Simulation summary

AFQMC on cohesion (with the RPA's size correction) run on Ba2 S4 Zr1 (space group I4/mmm, #139) finished: atomisation energy per atom calculated with AFQMC = 5.31 eV atom⁻¹, proportion of the cohesion energy arising from correlation effects = 31 %
AFQMC on cohesion (with the RPA's size correction) run on Al2 C1 O1 (space group R3̄m, #166) finished: atomisation energy per atom calculated with AFQMC = 5.80 eV atom⁻¹, proportion of the cohesion energy arising from correlation effects = 32.1 %
AFQMC on cohesion (with the RPA's size correction) run on Al1 As1 Ga1 P1 (space group R3m, #160) finished: atomisation energy per atom calculated with AFQMC = 3.85 eV atom⁻¹
AFQMC on cohesion (with the RPA's size correction) run on B2 Ba2 Ca1 O6 (space group C2/m, #12) finished: atomisation energy per atom calculated with AFQMC = 6.26 eV atom⁻¹, proportion of the cohesion energy arising from correlation effects = 29 %